Calculated properties

| formula | case | theory | remark | film energy relative to the polar orthorhombic phase (Pca2_1) film [meV per formula unit] |
|---|---|---|---|---|
| polar Pca2₁ orthorhombic HfO₂ | polar-phase (011) in-plane lattice, ε_∥ = -3%, this phase in its lowest-energy epitaxial orientation | LDA | not checked against measurements | 0.0 |